Computed values

BLYP run on orthorhombic IrNZr3 (Cmcm) finished: density of states within about 0.4 eV of the Fermi level = 0.635 states/eV per atom
HLE17 run on triclinic Au3Cu7 (P-1), neutral copper vacancy (site 4 of 4), periodic cell with 30 atoms finished: density of states within about 0.4 eV of the Fermi level = 0.242 states/eV per atom
OFR2 run on CaPt4Si2 (P42/mnm), neutral Si interstitial, 28-atom cell finished: density of states within about 0.4 eV of the Fermi level = 0.354 states/eV per atom
r2SCAN run on orthorhombic CW2, phosphorus incorporated on the carbon sublattice, 1 of 8 replaced finished: density of states within about 0.4 eV of the Fermi level = 0.490 states/eV per atom
LDA run on tetragonal Cd2S2SeSn2Te (P4mm) finished: density of states within about 0.4 eV of the Fermi level = 0.185 states/eV per atom
PBEsol run on corundum-type O3Ti2 (R-3c), carbon incorporated on the oxygen sublattice, 1 of 24 replaced (remark: doubtful: the average over energy may be far from the value at the Fermi level itself, and can even change the other way) finished: density of states within about 0.4 eV of the Fermi level = 0.457 states/eV per atom
BLYP run on tetragonal S4V5 (I4/m) finished: density of states within about 0.4 eV of the Fermi level = 0.652 states/eV per atom
rev-vdW-DF2 run on rhombohedral As8Se3 (R-3m) finished: density of states within about 0.4 eV of the Fermi level = 0.115 states/eV per atom
r2SCAN run on Ca3Au4Zn2In2 (P-3m1) finished: density of states within about 0.4 eV of the Fermi level = 0.456 states/eV per atom
rVV10 run on orthorhombic MoS8VW2 (Imm2), phosphorus incorporated on the sulfur sublattice (site 3 of 4), 1 of 16 replaced finished: density of states within about 0.4 eV of the Fermi level = 0.448 states/eV per atom
LDA run on B2 AlCo, arsenic incorporated on the aluminum sublattice, doped with 25% arsenic finished: density of states within about 0.4 eV of the Fermi level = 0.650 states/eV per atom, spin polarisation near the Fermi level = -0.95 %, net spin moment of the cell = 1.649 μB, largest spin moment on one atom = 0.431 μB
PBEsol run on trigonal In2PSb (P-3m1) finished: density of states within about 0.4 eV of the Fermi level = 0.456 states/eV per atom